Computed values

transition-state theory on RPBE//r2SCAN+rVV10 predicts that the ligand transfer F* + AlH(CH3)2 → H* + AlF(CH3)2, which hands H to a top Si atom (originally bonded to 3 O and 1 F) on α-cristobalite SiO2(101) with 4.9 F per nm² (1.63 nm² cell) (remark: r2SCAN+rVV10 missed its lab check on barriers; a higher saddle may lie on the way) has a log10 of the rate per vacant site in s⁻¹ for barrier crossing from the gas phase, 1 Torr and 150 °C of -2.4, a log10 of the rate per vacant site in s⁻¹ for barrier crossing from the gas phase, 1 Torr and 250 °C of -1.8 and a log10 of the rate per vacant site in s⁻¹ for barrier crossing from the gas phase, 1 Torr and 350 °C of -1.3.